Calculations on a neutral copper vacancy (V(Cu)) in L13 Pt3Cu (32-atom cell, Pt-rich) with HSE06 (remark: doubtful: it includes the strain energy of another functional's geometry) yield a formation enthalpy of 0.5 eV. Calculations on CaLaIr4As4 (space group P4/mmm) with PBEsol yield a volume per atom of 19 A^3/atom. Calculations on a neutral gallium vacancy (V(Ga)) (site 1 of 5) in Y2PdGa7 (space group P4mm) (30-atom cell) with r²SCAN yield an average nearest-neighbor outward relaxation at the defect site of -0.261 Å and a largest displacement of a host atom of 0.274 Å. Calculations on a (010)-oriented LaCoC surface (space group P21/c) (9.3 Å film) with LDA yield an E_vac − E_F of 2.8 eV. With PBEsol, we obtain for a neutral palladium vacancy (V(Pd)) (next to 4 Al and 8 Pd) in MoPd6Al (space group P4/mmm) (32-atom cell) a mean density of states in a window of roughly ±0.4 eV centred on E_F of 0.715 states/eV per atom, a spin polarisation near the Fermi level of 11.20 %, a total magnetic moment per cell of 2.11 μB and a largest local magnetic moment (spin contribution) of 0.387 μB. With LDA, we obtain for a sheet of N2S3Cl2 (space group P21) (1 layer) a CBM effective mass of 0.90 m₀. Calculations on Mg4In5Ga (space group P-1) with MS-PBEl (remark: doubtful: it includes the strain energy of another functional's geometry) yield an E_form of -0.1 eV per atom. With r²SCAN, we obtain for SnGeTe4 (space group I-4) (remark: doubtful: it relaxed to a cell whose proportions differ from the given one's by over 8%) a CBM effective mass of 0.46 m₀. Calculations on a sheet of HgHI (space group P1) (1 layer) with r2SCAN+D3(BJ) yield an electron affinity χ of 4.3 eV. Calculations on a (100)-oriented NiAl2 surface (space group I4/mmm) (4.0 Å film) with r²SCAN yield an E_vac − E_F of 4.4 eV. With HSE06, we obtain for the neutral bismuth self-interstitial (Bi(i)) in Na3Ba3SbBi2 (space group P31m) (27-atom cell, from the pure elements) (remark: doubtful: it includes the strain energy of another functional's geometry) a formation enthalpy of 1.6 eV. With LDA, we obtain for Sb substituting for Ca in CaTi2O4 (space group Cmcm) (1 in 6) a mean density of states in a window of roughly ±0.4 eV centred on E_F of 0.450 states/eV per atom.